First-principles data

AgCsTeS₃ (space group P2₁/c), substitutional magnesium on the silver site, 1 in 4 / TASK / calculated gap between filled and empty levels 0.000 eV
Rh₂YLaGe₄ (space group C2/m), neutral native germanium interstitial, 32-atom cell / r2SCAN / largest shift of a host atom 1.151 Å
(1 1 0)-oriented Heusler GaCo₂Ta surface, 8.3 Å film / PBEsol / surface energy 2.28 J/m2
(1 0 0)-oriented ordered In₀.₈Ga₀.₂N surface (space group Imm2), 3.4 Å film / r²SCAN+SOC / surface energy 1.28 J/m2
Zr₆HfN₇ (space group I4/mmm) / r²SCAN+SOC / density of states within about 0.4 eV of the Fermi level 0.314 states/eV per atom
(1 0 0)-oriented AlNaSe₂ surface (space group I4/mcm), 15.1 Å film / r2SCAN / surface energy 0.19 J/m2
Be₃MgGe₄P₈ (space group C2) / GW (G0W0@r²SCAN) / calculated band gap 1.90 eV
MoN (space group P6₃/mmc) / WC / density of states within about 0.4 eV of the Fermi level 0.418 states/eV per atom